Simulation summary

formula  symmetry  system  functional  remark  result
LiCo2Si  Fm-3m  -  SevenNet-0 (machine-learned potential)  -  longitudinal sound speed in the polycrystalline material 6.421 km s⁻¹; transverse wave speed c_T in a polycrystalline solid 3.268 km s⁻¹; Debye temperature Θ_D from the average sound velocity 501.4 K
CaLaTeSe  P4/mmm  superlattice period 1 + 1  WC  doubtful: it includes the strain energy of another functional's geometry  enthalpy of formation -1.74 eV/atom
CoNiInBi  Pmn2_1  -  PBEsol+DMFT  -  max. long-lived d moment (PM state) 0.282 Bohr magnetons; largest unscreened (instantaneous) d-shell local moment 1.422 Bohr magnetons; mass enhancement m*/m 1.452
Rb2Cu2SSe  Amm2  -  PET-MAD-S 1.6 (machine-learned potential)  -  Debye temperature Θ_D from the average sound velocity 164.4 K
Ru6Al5Ge  Cmmm  -  AM05  doubtful: it includes the strain energy of another functional's geometry  enthalpy of formation -0.59 eV/atom
NbW5  C2/m  -  r2SCAN  -  average DOS within approximately ±0.4 eV of the Fermi level 0.377 states/eV per atom
AgLaPt2Al2  P-3m1  -  PBEsol  -  average volume per atom 18.9 Å^3/atom
Cd2In2BiSbSe2  Pm  superlattice period 1 + 1  r2SCAN  -  enthalpy of formation -0.41 eV/atom